First-principles data

| Formula | Symmetry | Case | Functional | Remark | Result |
|---|---|---|---|---|---|
| Bi2SrO6 | P-31m, no. 162 | - | PBEsol | - | static εr 11.6 |
| Cd5Se4Te | I-4m2 | (100) surface, 8.9 Å film | PBE | - | ionization energy 5.50 eV |
| NbVTaN3 | P3, no. 143 | - | PBEsol | - | theoretical electronic band gap 0.00 eV |
| GaAl2P3 | Imm2 | (010) surface, 17.4 Å film | r²SCAN | - | theoretical lowest direct bandgap 1.956 eV |
| CuAu2(0001) | P-3m1, no. 164 | 19.8 Å film | PBEsol | - | theoretical electronic band gap 0.00 eV |
| platinum (Pt) | - | thin film exposing the (111) face, about 12 Å thick, with Al for the outermost Pt | PBE | - | density of states within about 0.2 eV of the Fermi energy 0.632 states/eV per atom |
| ZnZrHf(110) | I4mm, no. 107 | 4.5 Å film | PBEsol | - | vacuum work function 4.24 eV |
| rhombohedral molybdenum disulphide | - | - | HSE06@PBE | - | theoretical lowest direct bandgap 2.277 eV |
| TiHf2Ba3O9 | P-3m1, no. 164 | neutral barium-site vacancy (site 1 of 2), 30-atom cell | PBEsol | - | average outward movement of the atoms coordinating the defect site 0.033 Å; largest displacement of a host atom 0.098 Å |
| AlB3N4 | - | isolated sheet | PBEsol | doubtful: the cell and its end members may not have kept one structure | mixing enthalpy ΔH_mix with respect to BN and AlN in the same 2D structure 267.3 meV atom⁻¹ |
| Ti3WO8 | Cmmm, no. 65 | neutral titanium-site vacancy (site 1 of 2), 24-atom cell | PBE | - | total spin magnetic moment of the cell 0.000 μ_B; max. atomic spin moment ms 0.000 μ_B |
| NbTiHfN3 | Imm2, no. 44 | - | PBE | doubtful: it includes the strain energy of another functional's geometry | ΔEf -1.46 eV/atom |